Simulation summary

Within GGA-PBEsol, MoSi2 (C11b), (3 3 10)[1-10] symmetric tilt grain boundary (remark: not checked against measurements) is found to have a grain boundary energy per unit area of 2.200 J m-2. Within harmonic transition-state theory on optB88-vdW//rev-vdW-DF2, the surface reaction CH2CNC_ads → CH2C_ads + CN_ads at the Co/Si-terminated (100) surface of CoSi (remark: the same calculation in rev-vdW-DF2 missed its lab check on barriers) is found to have a log10 of the rate constant of the forward reaction in s⁻¹ at 200 °C of 3.3, a log10 of the rate constant of the forward reaction in s⁻¹ at 300 °C of 5.2, a log10 of the rate constant of the forward reaction in s⁻¹ at 400 °C of 6.5 and a log10 kb (s⁻¹ per site, unit coverages) at 300 °C of 8.1. Within ωB97M-V//ωB97X-D3(BJ), gaseous PdS (name: palladium monosulfide) (remark: not checked against measurements) is found to have a vertical ionization energy of 8.43 eV, an ionization energy (adiabatic) of 8.42 eV, an EA (vertical) of 1.86 eV, an EA (adiabatic) of 1.89 eV and a VDE (anion) of 1.90 eV. F-covered W(110) at a coverage of 4.7 F atoms/nm², starting from the clean surface (surface unit cell of 0.85 nm²) was studied in r2SCAN+rVV10, where its no. of broken back bonds (whole cell) equals 0.0. the reaction CH3NHC* → CH2NHC* + H* on Ir(111) was studied in optB88-vdW//rev-vdW-DF2 (remark: not checked against measurements), where its energy change of the surface reaction, each species adsorbed on its own equals 0.46 eV. Within ωB97M-V//ωB97X-D3(BJ), gaseous NbMe3 (name: trimethylniobium) is found to have a Nb 4d character of the added electron's orbital in the geometry-optimised anion of 92 %, a H 1s character of the added electron's orbital in the geometry-optimised anion of 6 % and an RMS radius of the excess-electron orbital in the relaxed anion of 1.4 angstrom. Within r2SCAN-D4//ωB97X-D3(BJ), the reaction C2H2(g) → 2 CH(g) (parent molecule: acetylene) (remark: not checked against measurements) is found to have a BDE(0 K) of 10.00 eV. Within LAK + Boltzmann transport with a constant relaxation time, RhGe4 (P3121) (r2SCAN structure) (remark: the same calculation in r2SCAN missed its lab check on Hall coefficients for a constant mean free path; so anisotropic that a polycrystal's value can lie far from the mean) is found to have an initial slope dρ_H/dB of the ordinary Hall resistivity for B ∥ a at 295 K (negative if electron-like) of 11.6 ×10⁻¹⁰ m³/C, a low-field ordinary Hall coeff. (295 K, B ∥ c, n-type negative) of 20.5 ×10⁻¹⁰ m³/C and an orientationally averaged weak-field ordinary Hall coefficient at 295 K of 14.6 ×10⁻¹⁰ m³/C. the aqueous cleavage of the Si-O bond of Si(NHSiH3)(OSiH3)(OH)-OSiH3 (a cluster model of silicon oxynitride) by F⁻ (3 further explicit waters, etchant at 1 mol/L, associative path) was studied in r2SCAN-D4/SMD//B3LYP-D4 (remark: this method missed its lab check), where its Gibbs free energy barrier at 25 °C (largest rise from the reactants or any preceding minimum) equals 57.5 kJ/mol and its lg(k/s⁻¹) per bond from Eyring theory at 25 °C and c(etchant) = 1 mol/L equals 2.7. an isolated pair of neutral Cu and Y atoms (lowest electronic state found, relative to the separate atoms) was studied in scalar-relativistic CCSD(T) (remark: not checked against measurements), where its energy relative to the separated atoms at R = 0.35 Å equals 4936.0 eV, its energy relative to the separated atoms at R = 0.4 Å equals 3447.5 eV, its energy relative to the separated atoms at R = 0.45 Å equals 2460.4 eV, its energy relative to the separated atoms at R = 0.5 Å equals 1794.6 eV, its energy relative to the separated atoms at R = 0.6 Å equals 1014.9 eV and its energy relative to the separated atoms at R = 0.7 Å equals 552.0 eV. amorphous TiO2 with one added Cu atom (q = +1, cell-to-cell mean) was studied in PBEsol on r2SCAN geometries (remark: not checked against measurements; a learned potential made the glass), where its activation barrier for moving 10 Å from the ground-state site equals 0.92 eV. Within r²SCAN, tetragonal (P42/nmc) HfO2 with Sr on 3.12% of the cation sites and compensating vacancies on 1.56% of the O sites (clamped to the polar phase's (111) plane at -3% biaxial strain, in its own lowest orientation, one quasi-random Hf31SrO63 cell) (remark: the same calculation in r2SCAN+rVV10 missed its lab check; the tetragonal cell is distorted, and is tetragonal only on average) is found to have a ΔE vs. polar Pca21 film of -0.6 meV per formula unit.